Simulation summary

[r²SCAN] LiTl (No. 227), fixed LiCd cell: density of electronic states g(E) within roughly 0.2 eV on either side of the Fermi level = 0.116 states/eV per atom, single-crystal elastic constant C11 = 64.29 GPa, single-crystal elastic constant C12 = 65.73 GPa, single-crystal elastic constant C44 = 29.42 GPa
[LDA] aluminum (No. 225): density of electronic states g(E) within roughly 0.2 eV on either side of the Fermi level = 0.386 states/eV per atom, polycrystalline shear modulus in the Voigt-Reuss-Hill approximation = 34.49 GPa, Young's modulus (Voigt–Reuss–Hill average) = 91.14 GPa, energy difference ΔE with respect to the P63/mmc phase = -14.95 meV per atom, ν_H = 0.321, longitudinal sound velocity v_l (polycrystalline) = 6.800 km s⁻¹ [measured: shear modulus 25 GPa (fcc, 298 K), Young's modulus 70 GPa (bulk), Poisson's ratio 0.345 (fcc), longitudinal speed of sound 6.36 km/s (298 K)]
[PBEsol] ordered W0.5Mo0.5Si2 (No. 12), under biaxial strain of +0.75% in the (001) plane: density of electronic states g(E) within roughly 0.2 eV on either side of the Fermi level = 0.094 states/eV per atom
[WC] Cu3Au-type TiZn3: density of electronic states g(E) within roughly 0.2 eV on either side of the Fermi level = 0.779 states/eV per atom, average band velocity magnitude at E_F = 3.574 10⁵ m/s
[PBE] HfSnS4 (No. 115), external pressure of 6 GPa: density of electronic states g(E) within roughly 0.2 eV on either side of the Fermi level = 0.101 states/eV per atom
[PBEsol] C15 NbCo2, under biaxial strain of +2% in the (001) plane: density of electronic states g(E) within roughly 0.2 eV on either side of the Fermi level = 1.618 states/eV per atom, strain-induced change in total energy = 12.17 meV per atom, mean in-plane stress (negative in compression) = 7.622 GPa
[vdW-DF-cx] Hf3Nb3C4 (P3m1), at 4 GPa: density of electronic states g(E) within roughly 0.2 eV on either side of the Fermi level = 0.589 states/eV per atom
[PBEsol] MgY2NiCu (No. 65): density of electronic states g(E) within roughly 0.2 eV on either side of the Fermi level = 0.719 states/eV per atom